First-principles data

When AgAlO2 (P63/mmc) is measured, a = 2.896, c = 12.219 Å (2H, single crystal, X-ray diffraction). Within DFT-r2SCAN, 2H-silver aluminum oxide is found to have a lattice constant a of 2.880 Å, a lattice constant c of 12.26 Å, a density of 6.293 g/cm³, a mean distance to the nearest neighbour of 1.966 Å and a shortest distance from Ag to another atom of 2.110 Å. Within DFT-HSE06, NaAcSbH (P-6m2) (-1% uniaxial strain along [0001]) is found to have a lattice constant a of 4.850 Å, a lattice constant c of 4.581 Å, a density of 6.632 g/cm³, a mean distance to the nearest neighbour of 2.546 Å, a shortest distance from Sb to its first shell of neighbours of 2.800 Å and a longest distance from Sb to its first shell of neighbours of 2.800 Å. Within DFT-r2SCAN, orthorhombic Fe₃Ga (Immm) (-1% axial strain in the [010] direction) is found to have a lattice constant a of 3.103 Å, a lattice constant b of 3.986 Å, a lattice constant c of 7.889 Å, a density of 8.075 g/cm³, a mean distance to the nearest neighbour of 2.476 Å and a shortest distance from Fe to its first shell of neighbours of 2.460 Å. Within DFT-r2SCAN, tetragonal ZrNbRe₂ (P4/mmm) is found to have a lattice constant a of 3.233 Å, a lattice constant c of 6.512 Å, a density of 13.58 g/cm³, a mean distance to the nearest neighbour of 2.786 Å, a shortest distance from Zr to its first shell of neighbours of 2.849 Å and a longest distance from Zr to its first shell of neighbours of 2.849 Å. Within DFT-r2SCAN, rhombohedral InAlPAs (R3m) (biaxial ε∥ = -0.5%, (0001) plane) is found to have a lattice constant a of 4.075 Å, a lattice constant c of 20.07 Å, a density of 4.274 g/cm³, a mean distance to the nearest neighbour of 2.428 Å, a shortest distance from In to its first shell of neighbours of 2.525 Å and a longest distance from In to its first shell of neighbours of 2.639 Å. Within DFT-r2SCAN, orthorhombic In₃PSb₂ (Imm2) is found to have a lattice constant a of 4.488 Å, a lattice constant b of 13.45 Å, a lattice constant c of 6.314 Å, a density of 5.395 g/cm³ and a mean distance to the nearest neighbour of 2.657 Å. Within DFT-r2SCAN, tetragonal FeCo₃Al₂ (P4/mmm) is found to have a lattice constant a of 2.837 Å, a lattice constant c of 8.511 Å, a density of 6.946 g/cm³, a mean distance to the nearest neighbour of 2.446 Å and a mean distance from Co to its 8 nearest neighbours of 2.457 Å. MgLi2SnTe4 (I-4) was studied in DFT-HSE06, where its lattice constant a equals 6.485 Å, its lattice constant c equals 12.52 Å, its density equals 4.210 g/cm³, its mean distance to the nearest neighbour equals 2.759 Å, its shortest distance from Li to its first shell of neighbours equals 2.743 Å and its longest distance from Li to its first shell of neighbours equals 2.810 Å.